Compound  Symmetry  Functional  Result
Li3Ga2AlO6  C2/m  G0W0 with the Bethe-Salpeter equation (from r²SCAN)  lowest direct excitonic transition energy from G₀W₀ and the Bethe–Salpeter equation 7.39 eV; calculated exciton binding energy included in the optical gap 0.52 eV
Li3TaO4  Pmn21  G0W0 with the Bethe-Salpeter equation (from r²SCAN)  lowest direct excitonic transition energy from G₀W₀ and the Bethe–Salpeter equation 6.87 eV; calculated exciton binding energy included in the optical gap 1.36 eV
AlKS₆Si₂  P1, no. 1  G0W0 with the Bethe-Salpeter equation (from r²SCAN)  lowest direct excitonic transition energy from G₀W₀ and the Bethe–Salpeter equation 4.62 eV; calculated exciton binding energy included in the optical gap 0.47 eV
O₄ThTi  I4₁/amd, no. 141  G0W0 with the Bethe-Salpeter equation (from r²SCAN)  lowest direct excitonic transition energy from G₀W₀ and the Bethe–Salpeter equation 5.48 eV; calculated exciton binding energy included in the optical gap 0.90 eV
GeMgO₃ ilmenite  -  G0W0 with the Bethe-Salpeter equation (from r²SCAN)  lowest direct excitonic transition energy from G₀W₀ and the Bethe–Salpeter equation 6.70 eV; calculated exciton binding energy included in the optical gap 0.41 eV
Ba2ZrSnO6  P4/mmm  G0W0 with the Wannier-Mott model (from r²SCAN)  lowest direct excitonic transition energy from G₀W₀ and the Bethe–Salpeter equation 4.58 eV